DFT results

formula	symmetry	theory	remark	formation enthalpy [eV atom⁻¹]
Au₂Cs₂TeSe₅	C2, #5	vdW-DF-cx	doubtful: it includes the strain energy of another functional's geometry	-0.45
HfZr3N	Pm-3m	BEEF-vdW	-	-0.68
BeHg₃Se₂Te₂	R3m, #160	BLYP	doubtful: it includes the strain energy of another functional's geometry	-0.03
Sr₂LiNS	P4/mmm, #123	SevenNet-l3i5 (machine-learned potential)	-	-1.10